Within transition-state theory on r²SCAN+rVV10, Mo(CO)6 adsorbed on bare a-HfO₂ (lateral cell area: 1.19 nm²) (remark: one patch of a glass that a learned potential made) is found to have an Arrhenius activation energy Ea,des for desorption of the intact molecule, T = 250 °C of 1.07 eV, a log10 A (s⁻¹), molecular desorption, 250 °C of 17.6, a 150 °C rate constant for desorption as the intact molecule, as log10(k/s⁻¹) of 4.9, a 250 °C rate constant for desorption as the intact molecule, as log10(k/s⁻¹) of 7.3, a 350 °C rate constant for desorption as the intact molecule, as log10(k/s⁻¹) of 9.0 and a 450 °C rate constant for desorption as the intact molecule, as log10(k/s⁻¹) of 10.1.
Si(NCO)4 adsorbed on a full inhibitor layer of (dimethylamino)trimethylsilane (bound by SiMe3(NMe2) + H* → SiC3H9* + C2H7N; 2.8 per nm²) on amorphous SiO₂ with 4.1 OH per 100 Å² of surface (lateral cell area: 1.45 nm²) was studied in transition-state theory on optB88-vdW//r²SCAN+rVV10 (remark: not checked against measurements; one patch of a glass that a learned potential made; the slab has a lower form; with estimated vibrations), where its Arrhenius activation energy Ea,des for desorption of the intact molecule, T = 250 °C equals 0.86 eV, its 150 °C rate constant for desorption as the intact molecule, as log10(k/s⁻¹) equals 7.5, its 250 °C rate constant for desorption as the intact molecule, as log10(k/s⁻¹) equals 9.5 and its 350 °C rate constant for desorption as the intact molecule, as log10(k/s⁻¹) equals 10.8.